Relaxed structures from a DFT study of a neutral Cd atom on Ga's site in clean GaAs(111)A-2×2

They can include metastable forms and reference structures, such as a clean host or a free molecule. Learned potentials proposed many of the starting structures, and made any amorphous part.

A slab (As60CdGa56H9), relaxed in r2SCAN+rVV10 with the first 33 atoms held:
126
Lattice="13.834 0 0 6.917 11.9806 0 0 0 27.5" pbc="T T F"
H 11.528 0 6
H 1.153 1.997 6
H 8.07 1.997 6
H 4.611 3.994 6
H 8.07 5.99 6
H 14.987 5.99 6
H 11.528 7.987 6
H 8.07 9.984 6
H 14.987 9.984 6
As 4.611 0 7.53
As 11.528 0 7.53
As 1.153 1.997 7.53
As 8.07 1.997 7.53
As 4.611 3.994 7.53
As 11.528 3.994 7.53
As 8.07 5.99 7.53
As 14.987 5.99 7.53
As 4.611 7.987 7.53
As 11.528 7.987 7.53
As 8.07 9.984 7.53
As 14.987 9.984 7.53
Ga 0 0 8.345
Ga 6.917 0 8.345
Ga 3.458 1.997 8.345
Ga 10.375 1.997 8.345
Ga 6.917 3.994 8.345
Ga 13.834 3.994 8.345
Ga 3.459 5.99 8.345
Ga 10.376 5.99 8.345
Ga 6.917 7.987 8.345
Ga 13.834 7.987 8.345
Ga 10.376 9.984 8.345
Ga 17.293 9.984 8.345
As 6.968 0.003 10.79
As 13.833 0.002 10.773
As 3.436 2.04 10.793
As 10.349 1.955 10.792
As 6.918 3.994 10.776
As 13.886 3.994 10.789
As 3.436 5.948 10.793
As 10.35 6.031 10.792
As 6.968 7.984 10.791
As 13.833 7.986 10.774
As 10.349 9.938 10.792
As 17.266 10.029 10.791
Ga 2.328 -0.001 11.569
Ga 5.756 1.978 11.578
Ga 12.669 2.019 11.569
Ga 9.244 3.993 11.579
Ga 5.756 6.008 11.578
Ga 12.669 5.968 11.57
Ga 16.162 7.988 11.57
Ga 5.754 9.962 11.564
Ga 12.671 10.005 11.565
Ga 9.222 0.003 11.702
Ga 2.308 3.993 11.699
Ga 9.222 7.983 11.703
As 5.769 1.997 14.036
As 12.677 2.003 14.024
As 9.224 3.993 14.038
As 5.769 5.988 14.036
As 12.678 5.983 14.025
As 16.14 7.989 14.025
As 5.766 9.976 14.017
As 12.684 9.99 14.019
As 9.223 11.979 14.024
As 9.223 0.007 14.117
As 2.306 3.994 14.112
As 9.223 7.979 14.118
Ga 11.549 7.99 14.847
Ga 18.465 11.976 14.846
Ga 4.611 0 14.864
Ga 8.067 2.012 14.893
Ga 14.977 1.984 14.855
Ga 4.622 3.992 14.87
Ga 11.525 3.993 14.888
Ga 8.067 5.973 14.892
Ga 14.978 6.002 14.858
Ga 4.611 7.985 14.863
Ga 8.064 9.99 14.858
Ga 14.982 9.978 14.861
As 4.609 -0.001 17.316
As 11.536 0.002 17.279
As 8.081 2.009 17.34
As 14.978 1.997 17.294
As 4.613 3.992 17.309
As 11.518 3.991 17.345
As 8.085 5.976 17.338
As 14.981 5.993 17.297
As 4.613 7.983 17.314
As 11.537 7.984 17.28
As 8.068 9.973 17.298
As 14.99 9.999 17.303
Ga 13.837 8 18.098
Ga 10.374 9.962 18.147
Ga 17.297 10.003 18.148
Ga 6.918 11.973 18.1
Ga 6.924 0.014 18.174
Ga 3.438 2.006 18.159
Ga 10.387 1.967 18.223
Ga 6.907 3.993 18.175
Ga 13.839 3.996 18.167
Ga 10.39 6.019 18.222
Ga 17.277 5.979 18.161
Ga 6.928 7.974 18.169
As 3.239 2.196 20.646
As 14.128 3.988 20.644
As 17.099 5.76 20.644
As 13.877 8.023 20.598
As 10.237 9.671 20.631
As 17.182 10.257 20.637
As 6.942 11.95 20.598
As 7.148 0.028 20.661
As 10.316 1.572 20.658
Ga 5.6 1.878 20.714
Ga 12.603 2.135 20.703
As 6.813 3.983 20.651
Ga 12.638 5.89 20.708
Ga 5.613 6.119 20.711
As 10.33 6.371 20.664
As 7.175 7.942 20.654
Ga 16.323 8.024 20.691
Ga 5.699 9.83 20.701
Ga 12.582 10.137 20.701
Ga 9.388 11.923 20.689
Cd 9.434 3.983 20.887

A slab (As60CdGa56H9), relaxed in r2SCAN+rVV10 with the first 33 atoms held:
126
Lattice="13.834 0 0 6.917 11.9806 0 0 0 27.5" pbc="T T F"
H 11.528 0 6
H 1.153 1.997 6
H 8.07 1.997 6
H 4.611 3.994 6
H 8.07 5.99 6
H 14.987 5.99 6
H 11.528 7.987 6
H 8.07 9.984 6
H 14.987 9.984 6
As 4.611 0 7.53
As 11.528 0 7.53
As 1.153 1.997 7.53
As 8.07 1.997 7.53
As 4.611 3.994 7.53
As 11.528 3.994 7.53
As 8.07 5.99 7.53
As 14.987 5.99 7.53
As 4.611 7.987 7.53
As 11.528 7.987 7.53
As 8.07 9.984 7.53
As 14.987 9.984 7.53
Ga 0 0 8.345
Ga 6.917 0 8.345
Ga 3.458 1.997 8.345
Ga 10.375 1.997 8.345
Ga 6.917 3.994 8.345
Ga 13.834 3.994 8.345
Ga 3.459 5.99 8.345
Ga 10.376 5.99 8.345
Ga 6.917 7.987 8.345
Ga 13.834 7.987 8.345
Ga 10.376 9.984 8.345
Ga 17.293 9.984 8.345
As 6.971 0.001 10.792
As 13.831 0.001 10.773
As 3.431 2.038 10.789
As 10.351 1.953 10.793
As 6.92 3.991 10.774
As 13.882 3.991 10.791
As 3.434 5.946 10.792
As 10.353 6.028 10.791
As 6.968 7.983 10.79
As 13.836 7.989 10.771
As 10.35 9.939 10.791
As 17.269 10.029 10.79
Ga 5.75 1.976 11.569
Ga 12.668 2.015 11.585
Ga 9.246 3.991 11.585
Ga 5.755 6.005 11.572
Ga 12.674 5.973 11.569
Ga 16.164 7.989 11.569
Ga 5.755 9.961 11.568
Ga 12.672 10.005 11.57
Ga 9.241 11.979 11.57
Ga 9.225 0.003 11.711
Ga 2.304 3.991 11.7
Ga 9.224 7.982 11.698
As 5.762 1.992 14.02
As 12.673 1.996 14.041
As 9.232 3.983 14.04
As 5.769 5.983 14.027
As 12.685 5.988 14.019
As 16.146 7.989 14.023
As 5.766 9.977 14.019
As 12.685 9.986 14.025
As 9.218 11.978 14.024
As 9.229 0.007 14.126
As 2.302 3.99 14.113
As 9.226 7.979 14.112
Ga 4.606 -0.001 14.859
Ga 8.051 2.009 14.896
Ga 14.974 1.983 14.872
Ga 4.622 3.987 14.863
Ga 11.536 4.003 14.9
Ga 8.069 5.969 14.872
Ga 14.983 6.006 14.859
Ga 4.617 7.982 14.861
Ga 11.547 7.986 14.86
Ga 8.063 9.988 14.86
Ga 14.986 9.978 14.866
Ga 18.466 11.969 14.894
As 8.021 1.993 17.316
As 14.974 1.995 17.313
As 4.595 3.992 17.303
As 11.559 4.022 17.329
As 8.083 5.971 17.312
As 15.007 6.006 17.297
As 4.628 7.956 17.311
As 11.535 7.996 17.299
As 8.084 9.963 17.3
As 14.996 9.995 17.306
As 18.481 11.923 17.315
As 11.5 11.965 17.308
Ga 6.894 0.016 18.146
Ga 6.896 3.983 18.111
Ga 13.84 7.999 18.097
Ga 6.924 11.958 18.114
Ga 3.44 2.005 18.161
Ga 13.843 4.026 18.157
Ga 3.453 5.98 18.164
Ga 10.396 6.001 18.165
Ga 6.938 7.975 18.162
Ga 10.366 9.967 18.162
Ga 17.31 9.972 18.157
Cd 10.364 1.966 18.462
As 13.831 0.004 20.613
As 3.328 2.217 20.647
As 6.937 3.982 20.611
As 14.121 3.976 20.636
As 3.323 5.725 20.646
As 10.247 6.203 20.645
As 7.214 7.968 20.645
As 13.841 7.983 20.594
As 10.242 9.717 20.646
As 17.17 10.208 20.648
As 14.132 11.972 20.633
Ga 5.694 1.846 20.71
Ga 12.609 5.833 20.71
Ga 5.683 6.128 20.707
Ga 16.319 7.974 20.702
Ga 5.701 9.832 20.714
Ga 12.597 10.144 20.696
Ga 9.385 11.961 20.708
Ga 12.553 2.169 20.845
Ga 9.43 3.946 20.839
As 10.243 1.728 21.14

A slab (As60CdGa56H9), relaxed in r2SCAN+rVV10 with the first 33 atoms held:
126
Lattice="13.834 0 0 6.917 11.9806 0 0 0 27.5" pbc="T T F"
H 11.528 0 6
H 1.153 1.997 6
H 8.07 1.997 6
H 4.611 3.994 6
H 8.07 5.99 6
H 14.987 5.99 6
H 11.528 7.987 6
H 8.07 9.984 6
H 14.987 9.984 6
As 4.611 0 7.53
As 11.528 0 7.53
As 1.153 1.997 7.53
As 8.07 1.997 7.53
As 4.611 3.994 7.53
As 11.528 3.994 7.53
As 8.07 5.99 7.53
As 14.987 5.99 7.53
As 4.611 7.987 7.53
As 11.528 7.987 7.53
As 8.07 9.984 7.53
As 14.987 9.984 7.53
Ga 0 0 8.345
Ga 6.917 0 8.345
Ga 3.458 1.997 8.345
Ga 10.375 1.997 8.345
Ga 6.917 3.994 8.345
Ga 13.834 3.994 8.345
Ga 3.459 5.99 8.345
Ga 10.376 5.99 8.345
Ga 6.917 7.987 8.345
Ga 13.834 7.987 8.345
Ga 10.376 9.984 8.345
Ga 17.293 9.984 8.345
As 0 0 10.773
As 6.967 0.004 10.791
As 3.438 2.039 10.791
As 10.347 1.955 10.791
As 6.917 3.993 10.775
As 13.883 3.993 10.788
As 3.438 5.945 10.792
As 10.349 6.029 10.791
As 6.967 7.982 10.792
As 13.834 7.987 10.773
As 10.352 9.941 10.788
As 17.27 10.022 10.788
Ga 2.33 0.001 11.57
Ga 5.756 1.981 11.586
Ga 12.667 2.015 11.569
Ga 9.241 3.993 11.586
Ga 5.756 6.005 11.588
Ga 12.669 5.97 11.57
Ga 16.163 7.983 11.57
Ga 5.756 9.962 11.57
Ga 12.672 10.005 11.569
Ga 2.304 3.992 11.696
Ga 9.225 7.987 11.696
Ga 16.141 11.978 11.694
As 2.312 0.001 14.024
As 5.769 2.002 14.043
As 12.676 1.996 14.023
As 9.216 3.992 14.043
As 5.771 5.979 14.044
As 12.677 5.985 14.024
As 16.147 7.98 14.024
As 5.767 9.974 14.024
As 12.685 9.988 14.023
As 2.306 3.99 14.106
As 9.226 7.985 14.106
As 16.142 11.976 14.105
Ga 4.617 0.005 14.872
Ga 8.069 1.999 14.899
Ga 14.976 1.985 14.856
Ga 4.614 3.991 14.903
Ga 11.522 3.991 14.872
Ga 8.07 5.987 14.903
Ga 14.977 5.997 14.857
Ga 4.617 7.977 14.872
Ga 11.544 7.991 14.856
Ga 8.069 9.995 14.857
Ga 14.986 9.968 14.857
Ga 18.459 11.973 14.857
As 4.623 0.01 17.322
As 8.103 1.939 17.32
As 14.961 1.987 17.295
As 4.556 3.985 17.325
As 11.514 3.988 17.322
As 8.105 6.034 17.325
As 14.967 5.991 17.296
As 4.624 7.964 17.322
As 11.549 8.004 17.295
As 8.079 10.001 17.296
As 15.001 9.96 17.296
As 18.459 11.956 17.296
Ga 13.837 7.989 18.103
Ga 20.747 11.979 18.103
Ga 3.419 2.016 18.159
Ga 10.375 1.959 18.165
Ga 13.83 3.994 18.153
Ga 10.379 6.034 18.159
Ga 17.259 5.968 18.163
Ga 6.953 8.005 18.163
Ga 10.377 9.987 18.153
Ga 17.295 9.979 18.157
Ga 13.867 11.962 18.165
Cd 6.918 3.992 18.397
As 3.335 2.223 20.647
As 14.134 3.979 20.636
As 3.328 5.722 20.647
As 10.242 6.21 20.648
As 7.215 7.966 20.647
As 13.839 7.979 20.6
As 10.238 9.717 20.636
As 17.164 10.207 20.641
As 6.922 11.972 20.601
As 10.238 1.732 20.652
Ga 12.587 2.154 20.698
Ga 12.602 5.828 20.7
Ga 16.32 7.964 20.704
Ga 5.694 9.816 20.703
Ga 12.592 10.144 20.697
Ga 9.403 11.969 20.7
As 14.132 11.968 20.651
Ga 5.714 1.874 20.777
Ga 9.355 3.976 20.777
Ga 5.7 6.102 20.76
As 6.924 3.981 21.111

A slab (As60CdGa56H9), relaxed in r2SCAN+rVV10 with the first 33 atoms held:
126
Lattice="13.834 0 0 6.917 11.9806 0 0 0 27.5" pbc="T T F"
H 11.528 0 6
H 1.153 1.997 6
H 8.07 1.997 6
H 4.611 3.994 6
H 8.07 5.99 6
H 14.987 5.99 6
H 11.528 7.987 6
H 8.07 9.984 6
H 14.987 9.984 6
As 4.611 0 7.53
As 11.528 0 7.53
As 1.153 1.997 7.53
As 8.07 1.997 7.53
As 4.611 3.994 7.53
As 11.528 3.994 7.53
As 8.07 5.99 7.53
As 14.987 5.99 7.53
As 4.611 7.987 7.53
As 11.528 7.987 7.53
As 8.07 9.984 7.53
As 14.987 9.984 7.53
Ga 0 0 8.345
Ga 6.917 0 8.345
Ga 3.458 1.997 8.345
Ga 10.375 1.997 8.345
Ga 6.917 3.994 8.345
Ga 13.834 3.994 8.345
Ga 3.459 5.99 8.345
Ga 10.376 5.99 8.345
Ga 6.917 7.987 8.345
Ga 13.834 7.987 8.345
Ga 10.376 9.984 8.345
Ga 17.293 9.984 8.345
As 6.968 0.004 10.793
As 3.413 2.036 10.775
As 10.347 1.955 10.793
As 6.923 3.983 10.777
As 13.88 3.994 10.793
As 3.439 5.944 10.795
As 10.364 6.05 10.775
As 6.967 7.98 10.795
As 13.838 7.99 10.775
As 10.352 9.944 10.793
As 17.278 10.008 10.774
As 20.746 11.979 10.775
Ga 5.721 1.976 11.572
Ga 12.664 2.015 11.58
Ga 9.262 4.02 11.573
Ga 5.761 5.996 11.583
Ga 12.676 5.976 11.579
Ga 16.163 7.982 11.577
Ga 5.757 9.961 11.577
Ga 12.674 10.007 11.58
Ga 9.238 11.978 11.579
Ga 2.304 3.991 11.703
Ga 9.226 7.987 11.703
Ga 16.15 11.962 11.694
As 5.657 1.981 13.991
As 12.672 1.993 14.038
As 9.289 4.078 13.991
As 5.777 5.969 14.04
As 12.706 6.003 14.036
As 16.156 7.958 14.034
As 5.781 9.955 14.033
As 12.689 9.99 14.037
As 9.199 11.965 14.036
As 16.124 3.991 14.121
As 9.232 8 14.121
As 16.2 11.876 14.078
Ga 4.585 0.003 14.864
Cd 8.06 2.013 14.885
Ga 14.972 1.981 14.868
Ga 4.607 3.975 14.866
Ga 11.539 4.018 14.865
Ga 8.088 5.985 14.868
Ga 14.987 5.999 14.871
Ga 4.622 7.969 14.871
Ga 11.55 7.992 14.868
Ga 8.062 9.987 14.871
Ga 14.998 9.951 14.865
Ga 18.468 11.954 14.866
As 1.16 1.988 17.313
As 4.63 3.977 17.32
As 11.527 3.969 17.329
As 8.075 5.966 17.32
As 14.994 5.982 17.313
As 4.621 7.971 17.325
As 11.533 7.977 17.313
As 8.073 9.973 17.312
As 14.989 9.986 17.319
As 11.55 11.97 17.329
As 18.443 11.979 17.319
As 8.08 1.979 17.451
Ga 13.84 7.986 18.117
Ga 6.915 11.974 18.117
Ga 3.463 1.993 18.176
Ga 6.927 3.976 18.186
Ga 13.843 3.987 18.172
Ga 3.461 5.967 18.178
Ga 10.376 5.984 18.178
Ga 6.937 7.973 18.178
Ga 10.376 9.973 18.171
Ga 17.291 9.985 18.174
Ga 10.368 1.977 18.25
Ga 13.855 11.977 18.25
As 13.835 7.979 20.619
As 6.924 11.976 20.617
As 10.268 1.738 20.747
As 3.327 2.219 20.668
As 6.914 3.999 20.695
As 14.146 3.989 20.658
As 3.319 5.73 20.666
Ga 12.61 5.827 20.721
Ga 5.672 6.15 20.749
As 10.248 6.216 20.669
As 7.213 7.977 20.667
Ga 16.313 7.973 20.721
As 10.224 9.711 20.657
Ga 5.691 9.828 20.719
As 17.162 10.211 20.663
As 14.113 11.945 20.747
Ga 9.401 11.96 20.719
Ga 5.691 1.835 20.76
Ga 12.611 2.16 20.761
Ga 9.398 3.977 20.763
Ga 12.576 10.125 20.758

A slab (As60CdGa56H9, net moment 0.1 μB), relaxed in r2SCAN+rVV10 with the first 33 atoms held:
126
Lattice="13.834 0 0 6.917 11.9806 0 0 0 27.5" pbc="T T F"
H 11.528 0 6
H 1.153 1.997 6
H 8.07 1.997 6
H 4.611 3.994 6
H 8.07 5.99 6
H 14.987 5.99 6
H 11.528 7.987 6
H 8.07 9.984 6
H 14.987 9.984 6
As 4.611 0 7.53
As 11.528 0 7.53
As 1.153 1.997 7.53
As 8.07 1.997 7.53
As 4.611 3.994 7.53
As 11.528 3.994 7.53
As 8.07 5.99 7.53
As 14.987 5.99 7.53
As 4.611 7.987 7.53
As 11.528 7.987 7.53
As 8.07 9.984 7.53
As 14.987 9.984 7.53
Ga 0 0 8.345
Ga 6.917 0 8.345
Ga 3.458 1.997 8.345
Ga 10.375 1.997 8.345
Ga 6.917 3.994 8.345
Ga 13.834 3.994 8.345
Ga 3.459 5.99 8.345
Ga 10.376 5.99 8.345
Ga 6.917 7.987 8.345
Ga 13.834 7.987 8.345
Ga 10.376 9.984 8.345
Ga 17.293 9.984 8.345
As 6.969 0.004 10.794
As 3.429 2.036 10.793
As 10.356 1.962 10.794
As 6.9 3.992 10.76
As 13.874 3.993 10.794
As 17.263 5.947 10.794
As 10.358 6.02 10.793
As 6.97 7.98 10.794
As 13.844 8.001 10.76
As 10.355 9.934 10.794
As 17.273 10.029 10.793
As 6.927 11.964 10.76
Ga 5.748 1.978 11.578
Ga 12.685 1.99 11.574
Ga 9.214 3.992 11.577
Ga 5.748 6.007 11.578
Ga 12.687 5.997 11.577
Ga 16.164 7.992 11.578
Ga 5.758 9.96 11.578
Ga 12.675 10.006 11.578
Ga 9.247 11.974 11.578
Ga 9.229 0.007 11.703
Ga 16.13 3.992 11.703
Ga 9.229 7.976 11.702
As 12.737 1.899 13.993
As 5.739 1.984 14.036
As 9.127 3.985 13.996
As 5.747 5.991 14.037
As 12.736 6.069 13.996
As 16.164 8.002 14.037
As 5.775 9.957 14.036
As 12.689 10 14.037
As 9.241 11.957 14.036
As 9.231 0.01 14.121
As 16.127 3.991 14.121
As 9.234 7.968 14.121
Ga 1.151 1.962 14.865
Ga 8.037 2.018 14.861
Ga 4.611 3.992 14.866
Cd 11.532 3.988 14.914
Ga 8.046 5.965 14.865
Ga 14.985 6.029 14.861
Ga 4.616 7.986 14.871
Ga 11.562 7.995 14.864
Ga 8.072 9.979 14.866
Ga 14.989 9.983 14.867
Ga 11.528 11.976 14.871
Ga 18.476 11.964 14.865
As 11.525 0.009 17.321
As 8.088 1.994 17.317
As 14.98 2.004 17.32
As 4.614 3.987 17.312
As 8.092 5.981 17.32
As 14.979 5.973 17.317
As 4.617 7.979 17.323
As 11.526 7.963 17.32
As 8.073 9.978 17.312
As 14.991 9.979 17.313
As 11.532 11.971 17.324
As 11.535 3.981 17.483
Ga 13.833 0.002 18.119
Ga 6.924 3.99 18.118
Ga 13.833 7.98 18.119
Ga 6.933 0.005 18.171
Ga 3.448 2.001 18.171
Ga 17.28 5.979 18.172
Ga 6.934 7.977 18.174
Ga 10.375 9.964 18.172
Ga 17.294 9.994 18.174
Ga 10.371 1.989 18.262
Ga 13.842 3.993 18.262
Ga 10.377 5.988 18.26
As 0.001 0 20.621
As 6.921 3.99 20.621
As 13.835 7.982 20.623
Ga 5.689 1.841 20.714
As 3.326 2.222 20.663
As 3.319 5.732 20.661
Ga 5.674 6.144 20.722
As 7.212 7.974 20.663
Ga 16.311 7.976 20.721
As 10.238 9.722 20.663
Ga 5.694 9.829 20.719
Ga 12.593 10.138 20.716
As 17.165 10.212 20.664
Ga 9.394 11.964 20.717
As 14.129 11.971 20.662
As 10.228 1.723 20.759
Ga 12.586 2.163 20.777
Ga 9.402 3.98 20.78
As 14.145 3.984 20.759
Ga 12.602 5.828 20.782
As 10.235 6.232 20.755
